We ran r2SCAN on zirconium incorporated on the hafnium sublattice adjacent to interstitial hydrogen in m-HfO2 (charge +1, C1 symmetry, local vibrational mode: the highest of 2, mainly a stretch of O-H) and found that its share of the mode's kinetic energy (on the defect's H) is 0.94 and its share of the mode's kinetic energy (on an O 0.98 Å from the defect's H) is 0.06.
When a substitutional antimony impurity adjacent to interstitial carbon in Si (charge 0, Cs symmetry, local vibrational mode: the 3rd highest of 3, mostly of atoms other than the defect's C) is calculated with r2SCAN, the share of the mode's kinetic energy (on a Si 1.80 Å from the defect's C) is 0.33, the share of the mode's kinetic energy (on a Si 1.77 Å from the defect's C, the higher in share of 2 such) is 0.27 and the share of the mode's kinetic energy (on a Si 1.77 Å from the defect's C, the lower in share of 2 such) is 0.15.